MACE-MPA-0 (machine-learned potential) predicts that intermetallic Ni$_3$PdAl$_4$ [R3] has an energy of mixing from PdAl and NiAl in the P213 structure of 27.81 meV/atom.